Computed values

Within r²SCAN, hexagonal Hf4GaSn2N2(0001) [P-6m2, No. 187] is found to have a γ_surf of 0.3 J m⁻².

double perovskite Cs2NaBiBr6(110) (another cut) was studied in r2SCAN+rVV10 (remark: may be polar), where its γ_surf equals 0.6 J m⁻².

tetragonal AgCuAuTaTe4(101) [P-42m, No. 111] was studied in r2SCAN+rVV10 (remark: may be polar), where its γ_surf equals 0.6 J m⁻².

The (01-12) surface of Ca2CdS3 [P-3m1] was studied in r2SCAN+rVV10, where its γ_surf equals 0.6 J m⁻².

orthorhombic BaAl2Te4(023) [Cccm, No. 66] was studied in r2SCAN+rVV10 (remark: may be polar), where its γ_surf equals 0.4 J m⁻².

Within r2SCAN+rVV10, monoclinic SbTeSe(40-1) [C2/m, No. 12] is found to have a γ_surf of 0.3 J m⁻².

tetragonal Sc15Zr21B4C36(001) [P4mm, No. 99] was studied in r²SCAN, where its γ_surf equals 1.2 J m⁻².

tetragonal ordered WGe1.5Si0.5(100) [P-4m2, No. 115] was studied in r²SCAN, where its γ_surf equals 2.1 J m⁻².

Within GGA-PBEsol, trigonal Ca5LaGe3(0001) [P3m1, No. 156] is found to have a γ_surf of 0.6 J m⁻².

Within r²SCAN, cubic Ni3SnN(111) [Pm-3m, No. 221] (no spin) is found to have a γ_surf of 0.9 J m⁻².

Within r2SCAN+rVV10, triclinic ordered LiMg0.75Zn2.25InS5(1-12) [P1, No. 1] is found to have a γ_surf of 0.7 J m⁻².

tetragonal Sc2Os(321) [I4/mcm, No. 140] was studied in r²SCAN, where its γ_surf equals 1.6 J m⁻².